## ordered Zn₀.₅Hg₁.₅WO₄ (space group P1, no. 1)
N12-SX results
remark: doubtful: it includes the strain energy of another functional's geometry
energy of mixing ΔE_mix (reference states: Zn₂WO₄ and Hg₂WO₄, both in space group C2/c): -53.83 meV atom⁻¹